Simulation summary

Formula	System	Functional	Remark	Local s spin magnetization inside the PAW sphere [electrons]	p-projected spin density integrated over the atomic PAW sphere [electrons]	d component of the site-projected spin magnetisation (PAW sphere) [electrons]
amorphous In-Ga-Zn oxide (In:Ga:Zn = 4:2:3)	In atom (neighbours O at 2.15, 2.17 and 2.18 Å; H at 1.96 Å; nearest metal In at 2.99 Å; 1.79 Å from the defect) with the most spin in its sphere at an O vacancy holding one H (charge 0; as H on metal; the missing O was bonded to 2 In and 1 Zn; nearest metals In at 1.8 Å, Zn at 2.0 Å, In at 2.2 Å, In at 3.5 Å and Ga at 3.5 Å)	r²SCAN	a learned potential made the glass; it may ionize in a larger cell; this form is never the stable one in HSE06	0.074	0.050	0.011